monoclinic MgLu₂TiO₆ in P2₁/c, #14, neutral interstitial Li atom, 40-atom cell by LDA => net spin moment of the cell 0.992 μB, largest spin moment on one atom 0.412 μB
rhombohedral AlBN₂(112̄0) surface in R3m, #160, 5.7 Å film by GGA-PBEsol => ionization potential 5.34 eV
Pd2CuIn in I4/mmm, neutral Cu-on-In antisite, 32-atom cell by r²SCAN => density of states within about 0.4 eV of the Fermi level 0.263 states/eV per atom
rhombohedral Pb₂STe(112̄0) surface in R3m, #160, 10.6 Å film by GGA-PBEsol => surface energy 0.31 J/m²
AuInTe₂, nanosheet by HSE => calculated widest gap near the Fermi level 2.509 eV, calculated gap between filled and empty levels 2.509 eV
cubic Mg₂NiCu(110) surface in Fm3̄m, #225, 8.7 Å film by GGA-PBEsol => calculated band gap 0.00 eV
monoclinic RbK₄F₅(100) surface in C2/m, #12, 11.0 Å film by HISS (remark: doubtful: it includes the strain energy of another functional's geometry) => surface energy 0.56 J/m²
MgCoO3 in R-3, (0001) surface, 9.0 Å film by r²SCAN+rVV10 (remark: doubtful: it includes the strain energy of another functional's geometry) => surface energy 1.13 J/m²
CaLaSe2 in I41/amd, (001) surface, 11.9 Å film by r²SCAN+SOC (remark: doubtful: it includes the strain energy of another functional's geometry) => surface energy 0.50 J/m²
triclinic MgAu₈Al₂ in P1̄, #2, Hg substituting for Al, 1 in 6 by GGA-PBEsol => density of states within about 0.4 eV of the Fermi level 0.254 states/eV per atom
BaMnIn3 in Pm-3m by HSE (remark: doubtful) => longitudinal speed of sound in a polycrystal 2.239 km/s, transverse speed of sound in a polycrystal 1.644 km/s, elastic Debye temperature 171.9 K
trigonal Ba₃ZrFe₂O₉ in P3̄m1, #164, Ca substituting for Ba (site 2 of 2), 1 in 9 by r²SCANh (remark: doubtful: the cells may differ in a second way, such as a distortion that only some of them made, so their differences needn't come from the stated change) => calculated widest gap near the Fermi level 1.122 eV, calculated gap between filled and empty levels 1.122 eV, largest spin moment on one atom 3.943 μB
rhombohedral AgNCO in R3̄, #148, In substituting for Ag, 16.7% In by HSE03 => calculated widest gap near the Fermi level 3.507 eV, calculated gap between filled and empty levels 3.507 eV
Ti6Ga2C in P4/mmm, neutral C interstitial, 36-atom cell by r²SCAN => density of states within about 0.4 eV of the Fermi level 0.821 states/eV per atom
tetragonal MnHfAs₂O₈ in I4̄m2, #119, Cl substituting for O (2-fold site), 1 in 24 by GGA-PBEsol (remark: not the ground state) => net spin moment of the cell 14 μB, largest spin moment on one atom 4.208 μB
Pb2SnS2Te in P-3m1 by GGA-PBEsol => energy of formation -0.44 eV per atom
tetragonal AgIn₂Sn₂ in I4mm, #107 by HSE (remark: doubtful: it includes the strain energy of another functional's geometry) => energy of formation 0.08 eV per atom
monoclinic HfVS₂Te₂ in P2/m, #10, Sb substituting for Te, 1 in 8 by r²SCAN => density of states within about 0.4 eV of the Fermi level 0.460 states/eV per atom, spin polarisation near the Fermi level 52.72 %, net spin moment of the cell 5.475 μB, largest spin moment on one atom 1.537 μB
tetragonal Sr₃SiO₅ in P4/ncc, #130, Re substituting for Sr (6-fold site), 1 in 12 by HSE (remark: doubtful: two programs disagree under PBEsol) => largest spin moment on one atom 2.556 μB
tetragonal ZrGeO₄ in I4₁/amd, #141 by HSEsol => calculated widest gap near the Fermi level 6.261 eV, calculated gap between filled and empty levels 6.261 eV
monoclinic SnGeS₂Se₂ in P2₁/m, #11, nanosheet, 1 layer by EV93 => calculated smallest direct gap 0.805 eV
orthorhombic Hf₂SnGeO₈ in Cmm2, #35, neutral Sn antisite on the Ge site, 48-atom cell, from the pure elements by r²SCAN+SOC (remark: doubtful: it includes the strain energy of another functional's geometry) => defect formation energy -0.32 eV
monoclinic CrIrNi(010) surface in P2₁/m, #11, 4.2 Å film by vdW-DF-cx => calculated band gap 0.00 eV
In6Te2SeS12 in I4/m by GGA-PBEsol => mean electron mass 0.28 electron masses
trigonal Zn₃SSe₂ in P3m1, #156, Te substituting for S (site 2 of 2), 1 in 8 by r²SCAN => lattice constant a 3.958 Å, lattice constant c 19.50 Å, mean distance from the doped site to its 4 nearest neighbours 2.577 Å, change in volume per atom 1.648 %
trigonal TaNbN₂ in P3m1, #156, Ti substituting for Nb (site 4 of 4), 25% Ti by LDA => density of states within about 0.4 eV of the Fermi level 0.258 states/eV per atom
monoclinic Ca₂Pd₆Sb in C2/m, #12, Au substituting for Pd (10-fold site), 1 in 24 by vdW-DF-C09 (remark: doubtful: it includes the strain energy of another functional's geometry) => substitution energy 0.20 eV
triclinic MgHg₅SeTe₅ in P1, #1, neutral Hg vacancy defect (site 1 of 5), 36-atom cell by LDA => calculated gap between filled and empty levels 0.000 eV
orthorhombic Y₃C in Immm, #71, Ca substituting for Y (site 1 of 2), 1 in 27 by optB88-vdW => density of states within about 0.4 eV of the Fermi level 1.129 states/eV per atom
MoIr, thin (110)-oriented layer, about 10 Å thick ({100} on the underlying cubic axes), with Co for the outermost Ir by r²SCAN (remark: doubtful) => work function 4.19 eV
Cd3O2Cl2 in P21/c, (001) surface, 8.9 Å film by r²SCAN => electron affinity 4.51 eV
tetragonal GdNi₄As₂ in P4₂/mnm, #136 by SevenNet-l3i5 (machine-learned potential) => volume 14.3 Å³ per atom